DFT results

[B3LYP-D4/C-PCM with 12 explicit outer waters] [Ti(C2H5NO2)(OH)3(H2O)2]+ in water, octahedral, singlet, ligand bound by 1 carboxyl O, protonated at amine N; ligand, in any protonation state: glycinate: ⟨r(Ti–O_carboxyl)⟩ = 2.056 Å, average titanium–hydroxide bond distance = 1.832 Å, average Ti–OH₂ bond length = 2.338 Å, H-bond count with outer waters (solute as donor) = 8, H-bond count with outer waters (solute as acceptor) = 4
[B3LYP-D4/C-PCM with 12 explicit outer waters] aqueous [TiO(C2H4O2)(H2O)4]²⁺, octahedral, singlet, ligand bound by 1 carboxyl O, protonated at carboxyl O; ligand, in any protonation state: acetate: ⟨r(Ti–O_carboxyl)⟩ = 2.536 Å, ⟨r(Ti–O_oxo)⟩ = 1.640 Å, average Ti–OH₂ bond length = 2.045 Å, H-bond count with outer waters (solute as donor) = 8, H-bond count with outer waters (solute as acceptor) = 3
[B3LYP-D4/C-PCM with 12 explicit outer waters] [Ti(C3H6NO2)(OH)3(H2O)] in aqueous solution, octahedral, singlet, ligand bound by 1 amine N and 1 carboxyl O; ligand, in any protonation state: β-alaninate: ⟨r(Ti–O_carboxyl)⟩ = 2.003 Å, average Ti–N(amine) bond length = 2.261 Å, average titanium–hydroxide bond distance = 1.860 Å, average Ti–OH₂ bond length = 2.196 Å, H-bond count with outer waters (solute as donor) = 6, H-bond count with outer waters (solute as acceptor) = 6
[B3LYP-D4/C-PCM with 12 explicit outer waters] [TiO(C2H3O2)(H2O)4]+ in water, pentagonal bipyramidal, singlet, ligand bound by 2 carboxyl O; ligand, in any protonation state: acetate: ⟨r(Ti–O_carboxyl)⟩ = 2.160 Å, ⟨r(Ti–O_oxo)⟩ = 1.672 Å, average Ti–OH₂ bond length = 2.157 Å, H-bond count with outer waters (solute as donor) = 8, H-bond count with outer waters (solute as acceptor) = 4